First-principles data

crystal	space group	system	theory	remark	result
B2 AlRh	Pm-3m	-	PBE	-	D(E) averaged from about 0.4 eV below to about 0.4 eV above E_F 0.283 states/eV per atom
hexagonal close-packed Os	-	ε_biaxial = +1.5%, strain plane (0001)	r²SCAN	-	D(E) averaged from about 0.4 eV below to about 0.4 eV above E_F 0.586 states/eV per atom
TaNbN2	Pmm2	C substituting for N (next to 4 Nb and 2 Ta), 12.5% C	LDA	doubtful	D(E) averaged from about 0.4 eV below to about 0.4 eV above E_F 0.234 states/eV per atom
gallium bismuth antimonide Ga₄Bi₃Sb	I4mm	-	r²SCAN	-	D(E) averaged from about 0.4 eV below to about 0.4 eV above E_F 0.306 states/eV per atom
zirconium vanadium sulfide ZrVS₄	P-6m2	As_S defect (next to 3 Zr), (0001)-oriented, in-plane biaxial strain of +1%, 1 of 16 sites doped	optB86b-vdW	-	D(E) averaged from about 0.4 eV below to about 0.4 eV above E_F 0.583 states/eV per atom; near-E_F spin polarization -12.80 %; total spin moment m_s of the cell 2.811 μ_B; maximum local spin moment 0.712 μ_B
Ca₂CuO₂Br₂	-	neutral V_Br defect in a sheet, supercell size: 28 atoms	r²SCAN	doubtful	D(E) averaged from about 0.4 eV below to about 0.4 eV above E_F 0.087 states/eV per atom
Zr2TiN3	P-3m1	Ta substituting for Zr, 1 in 8	PBE+rVV10L	-	D(E) averaged from about 0.4 eV below to about 0.4 eV above E_F 0.351 states/eV per atom
intermetallic Au₂In₃Sn	R3m	-	r2SCAN+SOC	-	D(E) averaged from about 0.4 eV below to about 0.4 eV above E_F 0.349 states/eV per atom
molybdenum nitride MoN	P6₃/mmc	neutral Bᵢ defect, supercell size: 32 atoms	PW91	-	D(E) averaged from about 0.4 eV below to about 0.4 eV above E_F 0.361 states/eV per atom
pyrite-type CuSe₂	-	S_Se defect, 6.25% S doping	PBEsol	-	D(E) averaged from about 0.4 eV below to about 0.4 eV above E_F 0.559 states/eV per atom
scandium indium aluminum carbide Sc₆InAlC₂	P4/mmm	-	PBE	doubtful: the average over energy may be far from the value at the Fermi level itself, and can even change the other way	D(E) averaged from about 0.4 eV below to about 0.4 eV above E_F 0.329 states/eV per atom
ordered Sn₀.₄Si₀.₁Ge₀.₅	Imm2	-	PW91	-	D(E) averaged from about 0.4 eV below to about 0.4 eV above E_F 0.106 states/eV per atom
Fe5Co2	Fmmm	Zn substituting for Co, 12.5% Zn	r²SCAN	-	D(E) averaged from about 0.4 eV below to about 0.4 eV above E_F 0.551 states/eV per atom; near-E_F spin polarization -50.86 %; total spin moment m_s of the cell 66.33 μ_B; maximum local spin moment 2.880 μ_B
tin platinum selenide SnPtSe₄	P-3m1	P_Se defect (next to 3 Pt), substitution level 1/16	PBE	-	D(E) averaged from about 0.4 eV below to about 0.4 eV above E_F 0.252 states/eV per atom
intermetallic BaHfAl₄	F-43m	Zr_Hf defect, substitution level 1/4	AM05	-	D(E) averaged from about 0.4 eV below to about 0.4 eV above E_F 0.614 states/eV per atom
strontium gallium hydride SrGa₂H₂	P-3m1	-	LDA	-	D(E) averaged from about 0.4 eV below to about 0.4 eV above E_F 0.058 states/eV per atom
Sr₂Sc₂CAs₂	P-6m2	-	PBEsol	-	D(E) averaged from about 0.4 eV below to about 0.4 eV above E_F 0.360 states/eV per atom
CuAl2-type AgIn₂	-	neutral Inᵢ defect, supercell size: 24 atoms	PBE	-	D(E) averaged from about 0.4 eV below to about 0.4 eV above E_F 0.369 states/eV per atom
tantalum tungsten nitride Ta₃WN₄	P-6m2	-	MS2	-	D(E) averaged from about 0.4 eV below to about 0.4 eV above E_F 0.276 states/eV per atom
SnSb₂S₂Te₂	R-3m	-	r2SCAN+rVV10	doubtful: the average over energy may be far from the value at the Fermi level itself, and can even change the other way	D(E) averaged from about 0.4 eV below to about 0.4 eV above E_F 0.351 states/eV per atom
Nb2AsP	Imm2	Si substituting for As, 1 in 9	r²SCAN	-	D(E) averaged from about 0.4 eV below to about 0.4 eV above E_F 0.284 states/eV per atom
lanthanum ruthenium silicide LaRuSi	P4/nmm	As_Si defect, substitution level 1/8	r²SCAN	-	D(E) averaged from about 0.4 eV below to about 0.4 eV above E_F 0.619 states/eV per atom
Ti₂HfCN₂	P3m1	P_N defect (next to 3 Hf and 3 Ti), 25% P doping	WC	-	D(E) averaged from about 0.4 eV below to about 0.4 eV above E_F 0.328 states/eV per atom
cubic Laves phase SrIr₂	-	Cu_Ir defect, substitution level 1/16	r²SCAN	-	D(E) averaged from about 0.4 eV below to about 0.4 eV above E_F 0.775 states/eV per atom
zirconium ruthenium phosphide ZrRuP	Pnma	-	r2SCAN+rVV10	-	D(E) averaged from about 0.4 eV below to about 0.4 eV above E_F 0.512 states/eV per atom
orthorhombic PtSi	Pnma	Ge_Si defect, 6.25% Ge doping	PBEsol	-	D(E) averaged from about 0.4 eV below to about 0.4 eV above E_F 0.249 states/eV per atom
barium calcium niobium oxide BaCaNb₂O₆	Amm2	neutral V_O defect (6-fold site), supercell size: 30 atoms	r2SCAN+rVV10	-	D(E) averaged from about 0.4 eV below to about 0.4 eV above E_F 0.279 states/eV per atom
indium silver gold oxide InAg₂AuO₂	P2₁/m	-	PBE	-	D(E) averaged from about 0.4 eV below to about 0.4 eV above E_F 0.144 states/eV per atom
Co3NiSi4	R3	-	PBE	-	D(E) averaged from about 0.4 eV below to about 0.4 eV above E_F 0.352 states/eV per atom
magnesium yttrium boride Mg₂YB₆	P2/m	Lu_Y defect, substitution level 1/4	PBEsol	-	D(E) averaged from about 0.4 eV below to about 0.4 eV above E_F 0.202 states/eV per atom
GeSi5P4N4	Pm	-	PBE	-	D(E) averaged from about 0.4 eV below to about 0.4 eV above E_F 0.078 states/eV per atom
fcc Mg	-	neutral Hᵢ defect, supercell size: 36 atoms	vdW-DF2	-	D(E) averaged from about 0.4 eV below to about 0.4 eV above E_F 0.442 states/eV per atom